Simulation summary

According to r²SCAN, Cu migration by the vacancy mechanism in RuTi (space group Pm-3m) (on Ti's site, paired with a vacancy of Ti) (remark: this method missed its lab check; may not be converged with the cell's size; an upper bound) has a Q at fixed vacancy concentration of 3.00 eV. According to RPBE on r²SCAN geometries, molybdenum diffusion via vacancies in AlNi (space group Pm-3m) (on the Al sublattice, in a pair with one Al vacancy) (remark: the same calculation in r2SCAN missed its lab check) has a Q at fixed vacancy concentration of 1.77 eV. At the PBEsol on r²SCAN geometries level, silver diffusion via vacancies in CoSi<sub>2</sub> (space group Fm-3m) (on the Si sublattice, in a pair with one Si vacancy) (remark: the same calculation in r2SCAN missed its lab check; a structure wasn't relaxed in its final electronic state; an upper bound) shows a Q at fixed vacancy concentration of 0.57 eV. According to optB86b-vdW on r²SCAN geometries, copper diffusion via vacancies in AlCTi<sub>2</sub> (space group P6<sub>3</sub>/mmc) (on the Al sublattice, in a pair with one Al vacancy) (remark: the same calculation in r2SCAN missed its lab check) has a Q at fixed vacancy concentration of 0.74 eV. According to r²SCAN, Ag migration by the vacancy mechanism in TaN (space group P-6m2) (on N's site, paired with a vacancy of N) (remark: this method missed its lab check; may not be converged with the cell's size; an upper bound) has a Q at fixed vacancy concentration of 2.84 eV. At the r²SCAN level, Mn migration by the vacancy mechanism in RuAl (space group Pm-3m) (on Ru's site, paired with a vacancy of Ru) (remark: this method missed its lab check; an upper bound) shows a Q at fixed vacancy concentration of 2.16 eV. According to PBEsol on r²SCAN geometries, nickel diffusion via vacancies in CTa (space group Fm-3m) (on the Ta sublattice, in a pair with one Ta vacancy) (remark: the same calculation in r2SCAN missed its lab check; a lower path may be missing) has a Q at fixed vacancy concentration of 4.10 eV. According to optB86b-vdW on r²SCAN geometries, cobalt diffusion via vacancies in Al<sub>3</sub>Ti (space group I4/mmm) (on the Al sublattice, in a pair with one Al vacancy) (remark: the same calculation in r2SCAN missed its lab check) has a Q at fixed vacancy concentration of 0.87 eV. At the optB86b-vdW on r²SCAN geometries level, cobalt diffusion via vacancies in NTi<sub>2</sub> (space group P4<sub>2</sub>/mnm) (on the Ti sublattice, in a pair with one Ti vacancy) (remark: the same calculation in r2SCAN missed its lab check) shows a Q at fixed vacancy concentration of 1.72 eV. At the r²SCAN level, lanthanum diffusion via vacancies in Si<sub>2</sub>W (space group I4/mmm) (on the Si sublattice, in a pair with one Si vacancy) (remark: this method missed its lab check; may not be converged with the cell's size; an upper bound) shows a Q at fixed vacancy concentration of -0.49 eV. According to RPBE on r²SCAN geometries, ruthenium diffusion via vacancies in NiSi (space group Pnma) (Ni sublattice, paired with V_Ni, lattice parameters b < a < c) (remark: the same calculation in r2SCAN missed its lab check) has a Q at fixed vacancy concentration of 2.59 eV. At the r²SCAN level, nickel diffusion via vacancies in HfN (space group Fm-3m) (on the N sublattice, in a pair with one N vacancy) (remark: this method missed its lab check) shows a Q at fixed vacancy concentration of 3.21 eV. At the optB86b-vdW on r²SCAN geometries level, Mn migration by the vacancy mechanism in TiN (space group Fm-3m) (on N's site, paired with a vacancy of N) (remark: the same calculation in r2SCAN missed its lab check) shows a Q at fixed vacancy concentration of 2.19 eV. According to optB86b-vdW on r²SCAN geometries, hafnium diffusion via vacancies in Al<sub>2</sub>Cu (space group I4/mcm) (on the Al sublattice, in a pair with one Al vacancy) (remark: the same calculation in r2SCAN missed its lab check) has a Q at fixed vacancy concentration of 0.57 eV. At the RPBE on r²SCAN geometries level, titanium diffusion via vacancies in NTa<sub>2</sub> (space group P-31m) (on the Ta sublattice, in a pair with one Ta vacancy) (remark: the same calculation in r2SCAN missed its lab check) shows a Q at fixed vacancy concentration of 3.38 eV. According to RPBE on r²SCAN geometries, aluminum diffusion via vacancies in CMo<sub>2</sub> (space group Pbcn) (replacing molybdenum, paired with a molybdenum vacancy, with a < c < b) (remark: the same calculation in r2SCAN missed its lab check) has a Q at fixed vacancy concentration of 2.48 eV. According to PBEsol on r²SCAN geometries, silicon diffusion via vacancies in NZr (space group Fm-3m) (on the N sublattice, in a pair with one N vacancy) (remark: the same calculation in r2SCAN missed its lab check) has a Q at fixed vacancy concentration of 3.27 eV. At the optB86b-vdW on r²SCAN geometries level, tungsten diffusion via vacancies in NNb<sub>2</sub> (space group P-31m) (on the Nb sublattice, in a pair with one Nb vacancy) (remark: the same calculation in r2SCAN missed its lab check) shows a Q at fixed vacancy concentration of 3.38 eV. According to PBEsol on r²SCAN geometries, Au migration by the vacancy mechanism in Al3Sc (space group Pm-3m) (on Al's site, paired with a vacancy of Al) (remark: the same calculation in r2SCAN missed its lab check) has a Q at fixed vacancy concentration of 1.24 eV. According to PBEsol on r²SCAN geometries, tungsten diffusion via vacancies in CNTi<sub>2</sub> (space group I4<sub>1</sub>/amd) (ordered-alloy cell, substitutional defect at Ti as a complex with a Ti monovacancy) (remark: the same calculation in r2SCAN missed its lab check) has a Q at fixed vacancy concentration of 4.51 eV. At the optB86b-vdW on r²SCAN geometries level, Ru migration by the vacancy mechanism in Ti2AlN (space group P63/mmc) (on Al's site, paired with a vacancy of Al) (remark: the same calculation in r2SCAN missed its lab check) shows a Q at fixed vacancy concentration of 0.80 eV. According to optB86b-vdW on r²SCAN geometries, Mo migration by the vacancy mechanism in Ti5Si3 (space group P63/mcm) (on Ti's site, paired with a vacancy of Ti) (remark: the same calculation in r2SCAN missed its lab check; a lower path may be missing) has a Q at fixed vacancy concentration of 2.99 eV. At the r²SCAN level, copper diffusion via vacancies in N<sub>3</sub>Nb<sub>4</sub> (space group I4/mmm) (on the Nb sublattice, in a pair with one Nb vacancy) (remark: this method missed its lab check) shows a Q at fixed vacancy concentration of 3.36 eV. According to r²SCAN, copper diffusion via vacancies in MoP (space group P-6m2) (on the Mo sublattice, in a pair with one Mo vacancy) (remark: this method missed its lab check; a structure wasn't relaxed in its final electronic state; a saddle isn't fully relaxed) has a Q at fixed vacancy concentration of 3.67 eV.